Simulation summary

Compound & Space group & Case & Method & Electron affinity [eV] \\
\hline
LiZn(CO$_3$)(OH) & Pmn2$_1$ & (010) slab, O-terminated, with Zn beneath, from the bulk band edges & r²SCAN & 2.63 \\
Bi$_2$Cu$_2$O$_2$TeS(101) & P4mm & Te-terminated, with O beneath, from the bulk band edges & HSE & 4.65 \\
MnFeTe$_2$(001) & P$\bar{4}$m2 & Te-terminated, with MnFe beneath, from the bulk band edges & r2SCAN+rVV10 & 4.47 \\
K3CeP2S8 & P21/c & (100) surface, ending in P over 2 S, from the bulk band edges & HSE & 2.41 \\